Computed values

Calculations on Ga-site-doped GaAs (F-43m) with 6.9×10²⁰ Pb atoms per cm³ (3.12% of that sublattice) (periodically repeated neutral dopants, lattice constants fixed at the undoped r2SCAN values, no SOC) with TASK on r2SCAN geometries (remark: not checked against measurements) yield a calculated mean in-gap impurity-band position ⟨E<sub>IB</sub>⟩ − E<sub>VBM</sub> (majority spin) of 1.31 eV, a calculated lowest energy of the dopant-induced majority-spin band in the gap, referenced to the top of the valence band of 0.85 eV, a calculated energy from the top of the valence band to the top of the majority-spin impurity band within the bandgap of 1.43 eV, a degree of filling of the spin-majority impurity band in the forbidden gap of 93 %, a Pb-projected weight of the in-gap impurity band (majority spin) of 27 % and a proportion of the impurity-induced majority-spin gap states on the lead atom's nearest neighbours of 48 %. Calculations on γ-InSe (R3m) doped with Ge on 6.25% of the In sites (1.1×10²¹ cm⁻³) (bulk layered material, dopants in the neutral charge state, periodically repeated, on the site beside 3 Se and 1 In above the midplane of its layer (along z), pristine-host r2SCAN+rVV10 cell, 3m point symmetry, without SOC) with TASK on r2SCAN+rVV10 geometries (remark: not checked against measurements; another form is close in energy, and other methods may prefer it; its carriers are neither clearly free nor bound) yield a calculated mean in-gap impurity-band position ⟨E<sub>IB</sub>⟩ − E<sub>VBM</sub> (majority spin) of 1.11 eV, a calculated lowest energy of the dopant-induced majority-spin band in the gap, referenced to the top of the valence band of 0.47 eV, a calculated energy from the top of the valence band to the top of the majority-spin impurity band within the bandgap of 1.40 eV, a degree of filling of the spin-majority impurity band in the forbidden gap of 79 %, a Ge-projected weight of the in-gap impurity band (majority spin) of 25 % and a proportion of the impurity-induced majority-spin gap states on the germanium atom's nearest neighbours of 52 %.